| Formula | Space group | Case | Theory | Work function [eV] |
|---|---|---|---|---|
| RhLaSi3(100) surface | I4mm, tetragonal | 6.4 Å film | PBEsol | 4.0 |